| compound | case | method | isotropic ¹³C hyperfine coupling a [MHz] | axial ¹³C hyperfine coupling b (A∥ = a + 2b) [MHz] | net spin on the atom (in its Voronoi cell) [electrons] |
|---|---|---|---|---|---|
| 4H-silicon carbide | V_C-F_C, 4H polytype, charge +2, spin 1/2, on the quasi-cubic site of C and the quasi-cubic site of C, about C1 symmetry, nucleus: C with 4 Si at 1.87 to 1.89 Å, 1.87 Å from the atom with the most spin | DD-PBE0 on HSE06 geometries | 25.0 | 5.42 | 0.055 |